Computed values

crystal, theory, remark, magnetic moment [μB per atom]
CdI2-type cobalt(II) iodide, PBE+U, in its own antiferromagnetic order, 0.0